DFT results

We ran PBEsol ΔSCF on r²SCAN+rVV10 geometries on a surface Zr atom (bonded to 6 O, and to Cl of the adsorbate; 0.8 Å below the adsorbate-free surface's top heavy atom; one of 2 alike) beside reacted SiMe3Cl (split into C3H9Si (on O) and Cl (on Zr)) on pristine monoclinic ZrO<sub>2</sub>(-111) (coverage 0.75 × 10¹⁴ cm⁻²) (remark: its lab check passed, but had no case like this; other products may be lower; less sure for a transition metal in a compound) and found that its core-level Zr 3d5/2 binding-energy shift (relative to the substrate's own line) is -0.05 eV.